First-principles data

an extra S atom in amorphous TiSi, in one cell, at the most stable site, with nearby atoms Ti 2.39, Ti 2.41, Ti 2.45, Ti 2.46, Ti 2.46, Ti 2.48 Å away
functional: DFT-r2SCAN
remark: a most stable site has a host atom moved to another place, and a lower one may have been missed; a learned potential made the glass
vibration frequency of the softest of the three sulfur modes in a static host: 270 cm-1
middle of the three S normal-mode frequencies in a rigid host: 312 cm-1
S vibrational frequency (frozen host, highest of three modes): 333 cm-1

atomic S on the Si-terminated MnP-type RhSi(011) surface, lattice setting b < a < c, 1.3 × 10¹⁴ S atoms/cm², preferred site
functional: rev-vdW-DF2
lowest of three vibrational eigenfrequencies with only the S atom free to move: 187 cm-1
second lowest of the three S normal-mode frequencies in a rigid host: 200 cm-1
S vibrational frequency (highest of three modes, frozen lattice): 339 cm-1

the transition state for diffusion of S into the stepped Rh(211) surface, 1.4 S atoms/nm², between its most stable site up to 2.15 Å deep and that 2.15 to 4.3 Å deep
functional: rev-vdW-DF2
remark: the saddle leads to a state with a displaced host atom
vibrational wavenumber of S in the frozen host (lower of two modes normal to the path): 393 cm-1
S local vibrational mode (LVM) frequency, higher of two normal to the migration path, host frozen: 443 cm-1

added sulfur atom in amorphous Ta$_{36}$Si$_{14}$N$_{50}$, in one cell, at the highest saddle of the easiest endless path, with nearby atoms Si 2.03, Ta 2.34, Ta 2.61, Ta 2.63 Å away
functional: DFT-r2SCAN
remark: a learned potential made the glass; no mode is imaginary here, as the unstable one also moves the host
vibration frequency of the softest of the three sulfur modes in a static host: 250 cm-1
middle of the three S normal-mode frequencies in a rigid host: 308 cm-1
S vibrational frequency (frozen host, highest of three modes): 527 cm-1

an extra S atom in amorphous WN, in one cell, at the most stable site, with nearby atoms W 2.50, W 2.52, W 2.53, W 2.59, N 2.63, W 2.65, N 2.70, W 2.77, N 2.80 Å away
functional: DFT-r2SCAN
remark: a learned potential made the glass
vibration frequency of the softest of the three sulfur modes in a static host: 241 cm-1
middle of the three S normal-mode frequencies in a rigid host: 317 cm-1
S vibrational frequency (frozen host, highest of three modes): 351 cm-1

added sulfur atom in amorphous Ti$_{42}$Si$_8$N$_{50}$, in one cell, at the most stable site, with nearby atoms Si 2.19, Ti 2.31, Ti 2.56 Å away
functional: DFT-r2SCAN
remark: a most stable site has a host atom moved to another place, and a lower one may have been missed; a learned potential made the glass
vibration frequency of the softest of the three sulfur modes in a static host: 247 cm-1
middle of the three S normal-mode frequencies in a rigid host: 255 cm-1
S vibrational frequency (frozen host, highest of three modes): 390 cm-1